wurtzite aluminium nitride in P6_3mc, No. 186, Al vacancy next to Zr substituting for Al, charge 0, spin 1, about Cs symmetry, nucleus: N with 3 Al at 1.87 to 1.89 Å, with the most spin, mean of 2 alike
functional: r2SCAN on HSE06 geometries
remark: in a test radical the isotropic part was over 25% off the all-electron value
¹⁴N isotropic hyperfine coupling constant: 25.6 MHz
¹⁴N anisotropic hyperfine constant b (A∥ = a + 2b): 18.6 MHz